Computed values

bare Co(0001), reaction OMe* → O* + CH3* (ligand's decomposition on a metal; following MeOH → OMe* + H), 0.84 nm² cell by r²SCAN+rVV10 → transition-state interatomic distance of the O–C bond broken in the reaction 1.94 Å, lower bound on the imaginary vibrational wavenumber of the transition state 648 cm^-1